Calculated properties

Within r²SCAN, Fe$_4$CoSb$_4$ (I4/m, tetragonal) is found to have a net moment of 1.23 μB per atom. Sc$_3$Ir$_2$Co (Cmmm, orthorhombic) was studied in HSE06, where its net moment equals 0.04 μB per atom. A (100) slab of CaCo$_2$P$_2$ (I4/mmm, tetragonal) (7.6 Å film) was studied in r2SCAN+rVV10, where its net moment equals 0.00 μB per atom. A (100) slab of SrFe$_2$NAs (Cmcm, orthorhombic) (5.8 Å film) was studied in HSE12s, where its net moment equals 1.33 μB per atom. Zr$_3$VN$_4$ (Pm$\bar{3}$m, cubic) was studied in HSE06 (remark: not the ground state), where its net moment equals 0.37 μB per atom. Sc$_2$CoGa (Fm$\bar{3}$m, cubic) was studied in PBEsol (remark: not the ground state), where its net moment equals 0.05 μB per atom. Within r2SCAN+D3(BJ)-ATM, a (111) slab of Rb$_2$OsF$_6$ (Fm$\bar{3}$m, cubic) (14.9 Å film) is found to have a net moment of 0.22 μB per atom. Within BLYP, a film, in (10$\bar{1}$0) orientation, of Fe$_3$Sn (about 9 Å thick) is found to have a net moment of 1.69 μB per atom. Within GAM, CoPt8 (I4/mmm) is found to have a net moment of 0.60 μB per atom. A (11$\bar{2}$0) slab of CoNiCu$_2$ (R3m, rhombohedral) (3.7 Å film) was studied in LDA, where its net moment equals 0.61 μB per atom. Within HSEsol, a (11$\bar{2}$0) slab of Sr$_2$FeAuO$_6$ (R$\bar{3}$, rhombohedral) (8.4 Å film) (remark: not the ground state) is found to have a net moment of 0.30 μB per atom. Within WC, CoCrO4 (Cmcm) is found to have a net moment of 0.12 μB per atom.